DFT (r2SCAN) run on ZnAl2Se3S (P1) finished: Zn RMS displacement per axis at 298 K = 0.111 Å, Al RMS displacement per axis at 298 K = 0.097 Å, Se RMS displacement per axis at 298 K = 0.097 Å, S RMS displacement per axis at 298 K = 0.099 Å
r²SCAN+rVV10 run on In2Ga3As3S3 (Pmm2) finished: In RMS displacement per axis at 298 K = 0.114 Å, Ga RMS displacement per axis at 298 K = 0.102 Å, As RMS displacement per axis at 298 K = 0.096 Å, S RMS displacement per axis at 298 K = 0.131 Å